Calculated properties

CdY3Al2 [P4/mmm] was studied in PET-OMat-S (machine-learned potential), where its atomic volume equals 24.4 A^3/atom. Within PET-OMAD-S (machine-learned potential), MgCdZn2Se4 [Pmm2] is found to have an atomic volume of 24.7 A^3/atom. Within DFT-PBEsol, Cr8InGa [P4/m] (1 + 1 superlattice) (remark: not the ground state; doubtful) is found to have an atomic volume of 12.3 A^3/atom. ZrRu2SiGe [Pmmn] (periodic 2/2 multilayer) was studied in PET-OMAD-S (machine-learned potential), where its atomic volume equals 15.8 A^3/atom. BaSrFeRuO6 [F-43m] (periodic 1/1 multilayer) was studied in PBEsol+U (remark: not the ground state), where its atomic volume equals 12.4 A^3/atom. Mg3ZnSe4 [P-43m] was studied in PET-MAD-S 1.6 (machine-learned potential), where its atomic volume equals 25.4 A^3/atom. Pt6AgAu [P4/mmm] (periodic 2/2 multilayer) was studied in MACE-MPA-0 (machine-learned potential), where its atomic volume equals 16.0 A^3/atom. NiPtAl4 [Pmmn] (periodic 2/2 multilayer) was studied in DFT-r2SCAN, where its atomic volume equals 16.0 A^3/atom.